FeCo$_3$Ni$_4$ (Amm2) | DFT (PBEsol) | mean current spin polarization ⟨P⟩ (e-ph scattering only): 94 % | max. current spin polarization P$_{max}$ over all directions (e–ph scattering only): 95 % | magnitude of the average transport spin polarization (electron–phonon scattering only): 94 % | electrical resistivity due to phonon scattering at 300 K along the least resistive direction: 2.24 micro-ohm cm
YZrFe$_4$ (F-43m) | DFT (PBEsol) | mean current spin polarization ⟨P⟩ (e-ph scattering only): -1 % | max. current spin polarization P$_{max}$ over all directions (e–ph scattering only): 1 % | magnitude of the average transport spin polarization (electron–phonon scattering only): 1 % | electrical resistivity due to phonon scattering at 300 K along the least resistive direction: 20.06 micro-ohm cm